{"compound": "transition state of the gas-phase oxygen transfer Ir(C2H4)Cp + N2O → IrO(C2H4)Cp + N2", "system": "singlet reaction channel", "method": "ωB97X-D3(BJ)", "remark": "spin-contaminated", "imaginary frequency magnitude [cm-1]": 1525, "length of the extra iridium-nitrogen bond connecting the two reaction partners [Å]": 3.55, "Ir-N Mayer bond order (extra bond between the reactants)": 0.14, "net Hirshfeld charge on the first reactant moiety [e]": 0.10, "magnitude of the net spin population on the first reactant's atoms": 0.40}